DFT results

According to r²SCAN, an O atom (bonded to 1 In and 3 Zn; 3.43 Å from the defect) at interstitial H (charge -1; as a hydroxyl; nearest metals Zn at 2.4 Å, Zn at 2.4 Å, In at 2.6 Å, In at 2.7 Å and Zn at 2.7 Å) in amorphous indium zinc oxide with an atomic In:Zn ratio of 1:2 (remark: such values missed their lab check; a learned potential made the glass; it may ionize in a larger cell; metals trap two of the electrons, and in HSE06 such forms are almost never as stable as charge +1; includes a lasting rearrangement of the glass) has a ¹⁷O C_Q of 2.09 MHz and an electric-field-gradient (EFG) asymmetry η of 0.73. At the r²SCAN level, an O atom (bonded to 3 In and 1 Ga at 2.01 to 2.26 Å) in amorphous indium gallium oxide with an atomic In:Ga ratio of 2:1 (quenched structure 8, no defects) (remark: such values missed their lab check; a learned potential made the glass) shows a ¹⁷O C_Q of -2.43 MHz and an electric-field-gradient (EFG) asymmetry η of 0.56. According to r²SCAN, an O atom (bonded to 3 Ga; 3.86 Å from the defect) at an O vacancy holding one H (charge -1; as H on metal; the missing O was bonded to 3 In and 1 Ga; nearest metals Ga at 1.5 Å, In at 2.4 Å, In at 2.4 Å, In at 2.5 Å and Ga at 3.6 Å) in amorphous indium gallium oxide with an atomic In:Ga ratio of 1:1 (remark: such values missed their lab check; a learned potential made the glass; it may ionize in a larger cell; metals trap two of the electrons, and in HSE06 such forms are almost never as stable as charge +1) has a ¹⁷O C_Q of 5.59 MHz and an electric-field-gradient (EFG) asymmetry η of 0.24. According to r²SCAN, an O atom (bonded to 4 In; 3.12 Å from the defect) at an O vacancy holding one H (charge +1; as H on metal; the missing O was bonded to 4 In; nearest metals In at 2.0 Å, In at 2.3 Å, In at 2.4 Å, In at 2.8 Å and In at 4.0 Å) in amorphous In2O3 (remark: such values missed their lab check; a learned potential made the glass) has a ¹⁷O C_Q of 3.28 MHz and an electric-field-gradient (EFG) asymmetry η of 0.38. At the LAK on r2SCAN geometries level, an O atom (bonded to 3 In; 3.84 Å from the defect) at an O vacancy (charge 0; the missing O was bonded to 2 In and 1 Ga; nearest metals Ga at 1.5 Å, In at 1.8 Å, In at 2.3 Å, Ga at 3.4 Å and Ga at 3.4 Å) in amorphous indium gallium oxide with an atomic In:Ga ratio of 1:2 (remark: such values missed their lab check; a learned potential made the glass) shows a ¹⁷O C_Q of 5.25 MHz. According to HSE06 on r2SCAN geometries, an O atom (bonded to 2 In, 1 Ga and 1 Zn; 2.69 Å from the defect) at an O vacancy with one H 2.3 Å away (charge -1; as H on metal; the missing O was bonded to 2 In and 1 Ga; the metals nearest to the vacant site are Ga at 1.4 Å, In at 1.8 Å, In at 2.2 Å, Ga at 3.3 Å and Zn at 3.5 Å) in amorphous InGaZnO4 cooled from the melt at 3 K/ps (remark: such values missed their lab check; a learned potential made the glass; metals trap two of the electrons, and in HSE06 such forms are almost never as stable as charge +1) has a ¹⁷O C_Q of -2.37 MHz. According to LAK on r2SCAN geometries, an O atom (bonded to 3 Ga; 2.70 Å from the defect) at an O vacancy (charge 0; the missing O was bonded to 2 Ga and 1 Zn; nearest metals Ga at 1.5 Å, Ga at 1.5 Å, Zn at 2.1 Å, Zn at 3.0 Å and Zn at 3.4 Å) in amorphous Ga-Zn oxide (Ga:Zn = 1:5) (remark: such values missed their lab check; a learned potential made the glass) has a ¹⁷O C_Q of 5.71 MHz. According to r²SCAN, an O atom (bonded to 3 Ga at 1.89 to 1.94 Å) in amorphous In-Ga oxide (In:Ga = 1:5) (defect-free, quenched sample 5) (remark: such values missed their lab check; a learned potential made the glass) has a ¹⁷O C_Q of 3.84 MHz and an electric-field-gradient (EFG) asymmetry η of 0.44. According to LAK on r2SCAN geometries, an O atom (bonded to 2 Ga and 2 Zn; to 2 Ga and 1 Zn without the defect; 3.47 Å from the defect) at interstitial H (charge +1; as a hydroxyl; nearest metals Ga at 2.3 Å, Ga at 2.4 Å, Ga at 2.6 Å, Zn at 2.6 Å and Zn at 3.0 Å) in amorphous gallium zinc oxide with an atomic Ga:Zn ratio of 2:1 (remark: such values missed their lab check; a learned potential made the glass) has a ¹⁷O C_Q of -3.01 MHz. According to r²SCAN, an O atom (bonded to 4 In at 2.14 to 2.23 Å) in amorphous 3:2:1 indium-gallium-zinc oxide (quenched structure 3, no defects) (remark: such values missed their lab check; a learned potential made the glass) has a ¹⁷O C_Q of -1.58 MHz and an electric-field-gradient (EFG) asymmetry η of 0.28. At the HSE06 on r2SCAN geometries level, an O atom (bonded to 3 Ga; 3.80 Å from the defect) at an O vacancy (charge 0; the missing O was bonded to 2 Ga; nearest metals Ga at 1.7 Å, Ga at 1.7 Å, Zn at 2.7 Å, Ga at 2.9 Å and Zn at 3.1 Å) in amorphous 1:4:1 indium-gallium-zinc oxide (remark: such values missed their lab check; a learned potential made the glass) shows a ¹⁷O C_Q of 5.26 MHz. According to r²SCAN, an O atom (of a hydroxyl; neighbours Ga at 1.85 Å (which has 4 O), Zn at 2.13 Å (5 O); H at 0.981 Å; 0.98 Å from the defect) at interstitial H (charge -1; as a hydroxyl; nearest metals Ga at 2.3 Å, Ga at 2.5 Å, Ga at 2.6 Å, Zn at 2.7 Å and Ga at 2.9 Å) in amorphous gallium zinc oxide with an atomic Ga:Zn ratio of 5:1 (remark: such values missed their lab check; a learned potential made the glass; metals trap two of the electrons) has a ¹⁷O C_Q of 6.43 MHz and an electric-field-gradient (EFG) asymmetry η of 0.40. At the HSE06 on r2SCAN geometries level, an O atom (bonded to 3 In and 1 Zn; 2.81 Å from the defect) at an O vacancy (charge +2; the missing O was bonded to 2 In and 2 Zn; nearest metals Zn at 2.0 Å, In at 2.2 Å, Zn at 2.3 Å, In at 2.4 Å and In at 3.6 Å) in amorphous indium zinc oxide with an atomic In:Zn ratio of 2:1 (remark: such values missed their lab check; a learned potential made the glass; includes a lasting rearrangement of the glass) shows a ¹⁷O C_Q of 3.46 MHz. According to HSE06 on r2SCAN geometries, an O atom (bonded to 4 In; 3.46 Å from the defect) at interstitial H (charge +1; as a hydroxyl; nearest metals In at 2.7 Å, Zn at 2.7 Å, Zn at 2.8 Å, In at 2.8 Å and In at 2.9 Å) in amorphous 4:1:1 indium-gallium-zinc oxide (remark: such values missed their lab check; a learned potential made the glass) has a ¹⁷O C_Q of 1.75 MHz. According to LAK on r2SCAN geometries, an O atom (of a hydroxyl; neighbours Ga at 1.88 Å (which has 4 O), In at 2.22 Å (5 O); H at 0.978 Å; 0.98 Å from the defect) at interstitial H (charge +1; as a hydroxyl; nearest metals Ga at 2.3 Å, Zn at 2.5 Å, In at 2.6 Å, Ga at 3.0 Å and In at 3.2 Å) in amorphous 2:3:1 indium-gallium-zinc oxide (remark: such values missed their lab check; a learned potential made the glass) has a ¹⁷O C_Q of 7.44 MHz and an electric-field-gradient (EFG) asymmetry η of 0.69. At the HSE06 on r2SCAN geometries level, an O atom (bonded to 3 In; to 4 In without the defect; 3.39 Å from the defect) at an O vacancy (charge +2; the missing O was bonded to 3 In and 1 Zn; nearest metals Zn at 1.3 Å, In at 2.3 Å, In at 2.4 Å, In at 2.9 Å and Zn at 3.2 Å) in amorphous indium zinc oxide with an atomic In:Zn ratio of 5:1 (remark: such values missed their lab check; a learned potential made the glass; includes a lasting rearrangement of the glass) shows a ¹⁷O C_Q of 3.33 MHz. According to HSE06 on r2SCAN geometries, an O atom (bonded to 2 Ga and 1 Zn; 3.44 Å from the defect) at interstitial H (charge +1; as a hydroxyl; nearest metals Zn at 2.4 Å, Zn at 2.4 Å, Zn at 2.4 Å, Zn at 2.7 Å and Ga at 2.7 Å) in amorphous gallium zinc oxide with an atomic Ga:Zn ratio of 1:1 (remark: such values missed their lab check; a learned potential made the glass) has a ¹⁷O C_Q of 5.88 MHz. At the HSE06 on r2SCAN geometries level, an O atom (bonded to 4 Zn; 3.89 Å from the defect) at an O vacancy holding one H (charge -1; as H on metal; the missing O was bonded to 1 Ga and 3 Zn; nearest metals Zn at 1.8 Å, Zn at 1.9 Å, Zn at 1.9 Å, Ga at 2.3 Å and Zn at 3.2 Å) in amorphous gallium zinc oxide with an atomic Ga:Zn ratio of 1:2 (remark: such values missed their lab check; a learned potential made the glass; metals trap two of the electrons, and in HSE06 such forms are almost never as stable as charge +1) shows a ¹⁷O C_Q of 2.45 MHz. According to r²SCAN, an O atom (bonded to 2 Ga and 1 Zn at 1.85 to 1.94 Å) in amorphous 1:3:2 indium-gallium-zinc oxide (quenched structure 8, no defects) (remark: such values missed their lab check; a learned potential made the glass) has a ¹⁷O C_Q of 2.83 MHz and an electric-field-gradient (EFG) asymmetry η of 0.63. At the HSE06 on r2SCAN geometries level, an O atom (bonded to 3 Ga at 1.83 to 1.98 Å) (the higher in coupling of 2 such) in Ga2O3 (amorphous) (quenched structure 8, no defects) (remark: such values missed their lab check; a learned potential made the glass) shows a ¹⁷O C_Q of 5.67 MHz. According to r²SCAN, an O atom (bonded to 1 Ga and 2 Zn; 3.74 Å from the defect) at interstitial H (charge +1; as a hydroxyl; nearest metals Zn at 2.4 Å, Zn at 2.4 Å, Zn at 2.6 Å, Ga at 2.8 Å and Zn at 2.8 Å) in amorphous 1:3:6 indium-gallium-zinc oxide (remark: such values missed their lab check; a learned potential made the glass; includes a lasting rearrangement of the glass; the sign means little, as η is near 1) has a ¹⁷O C_Q of -3.82 MHz and an electric-field-gradient (EFG) asymmetry η of 0.93. According to LAK on r2SCAN geometries, an O atom (bonded to 3 In and 1 Ga; 3.24 Å from the defect) at an O vacancy (charge 0; the missing O was bonded to 2 In and 2 Ga; nearest metals Ga at 1.7 Å, In at 2.3 Å, Ga at 2.4 Å, In at 2.5 Å and Ga at 3.5 Å) in amorphous In-Ga oxide (In:Ga = 3:1) (remark: such values missed their lab check; a learned potential made the glass; the structure isn't a minimum in HSE06; it may ionize in a larger cell) has a ¹⁷O C_Q of -3.11 MHz. According to r²SCAN, an O atom (bonded to 1 In, 1 Ga and 2 Zn; 3.97 Å from the defect) at an O vacancy with one H 3.6 Å away (charge -1; as H on metal; the missing O was bonded to 3 In and 1 Ga; the metals nearest to the vacant site are Zn at 1.5 Å, Ga at 1.6 Å, In at 2.5 Å, Zn at 2.8 Å and Zn at 3.5 Å) in amorphous 3:1:2 indium-gallium-zinc oxide (remark: such values missed their lab check; a learned potential made the glass; it may ionize in a larger cell; metals trap two of the electrons, and in HSE06 such forms are almost never as stable as charge +1) has a ¹⁷O C_Q of -2.83 MHz and an electric-field-gradient (EFG) asymmetry η of 0.40. At the r²SCAN level, an O atom (bonded to 1 Ga and 3 Zn; 2.76 Å from the defect) at an O vacancy holding one H (charge -1; as H on metal; the missing O was bonded to 2 In and 1 Ga; nearest metals Ga at 2.0 Å, In at 2.4 Å, In at 2.4 Å, Zn at 3.1 Å and Ga at 3.1 Å) in amorphous 2:1:3 indium-gallium-zinc oxide (remark: such values missed their lab check; a learned potential made the glass; it may ionize in a larger cell; metals trap two of the electrons, and in HSE06 such forms are almost never as stable as charge +1; includes a lasting rearrangement of the glass) shows a ¹⁷O C_Q of -2.92 MHz and an electric-field-gradient (EFG) asymmetry η of 0.85. At the r²SCAN level, an O atom (bonded to 2 Ga and 1 Zn at 1.82 to 1.99 Å) in amorphous In-Ga-Zn oxide (In:Ga:Zn = 3:1:1) (defect-free, quenched sample 6) (remark: such values missed their lab check; a learned potential made the glass) shows a ¹⁷O C_Q of 4.05 MHz and an electric-field-gradient (EFG) asymmetry η of 0.59.